transition-state theory on r2SCAN+rVV10 gives the etch step (*O)3SiF + HCl(g) → (*O)2SiClF + *OH (HCl breaking the Si-O back bond) on a-SiO₂ with 4.1 OH/nm² (Si site with initial d(Si–F) = 1.58 Å and d(Si–O) = 1.60, 1.61, 1.63 Å, 1.45 nm² supercell) (remark: this method missed its lab check on barriers; one patch of a glass that a learned potential made; one site of one small amorphous model; the reference surface relaxed to a lower form; the surface is metastable, as it has a lower form) a log10 of the rate of crossing the barrier in s⁻¹ (from the gas at 1 Torr, per free site, 25 °C) of -15.3, a log10 of the rate of crossing the barrier in s⁻¹ (from the gas at 1 Torr, per free site, 250 °C) of -7.8, a log10 of the rate of crossing the barrier in s⁻¹ (from the gas at 1 Torr, per free site, 600 °C) of -3.7, a log10 of the rate constant of crossing the barrier in s⁻¹ (from the adsorbed state, 25 °C) of -10.5, a log10 of the rate constant of crossing the barrier in s⁻¹ (from the adsorbed state, 250 °C) of -0.8 and a log10 of the rate constant of crossing the barrier in s⁻¹ (from the adsorbed state, 600 °C) of 4.3.
transition-state theory on rev-vdW-DF2//r2SCAN+rVV10 gives the reaction Si-H* + MoOCl4 → Si-MoOCl3* + HCl (ligand exchange on a hydrogen-ended surface) on Si(100) (2×1) surface with two H per dimer, one on each dimer atom (periodic surface cell, 1.18 nm²) (remark: not checked against measurements; a higher saddle may lie on the way; the path was followed in a higher electronic state) a log10 of the rate of crossing the barrier in s⁻¹ (from the gas at 1 Torr, per free site, 100 °C) of -3.6, a log10 of the rate of crossing the barrier in s⁻¹ (from the gas at 1 Torr, per free site, 200 °C) of -2.7, a log10 of the rate of crossing the barrier in s⁻¹ (from the gas at 1 Torr, per free site, 300 °C) of -2.0 and a log10 of the rate of crossing the barrier in s⁻¹ (from the gas at 1 Torr, per free site, 400 °C) of -1.6.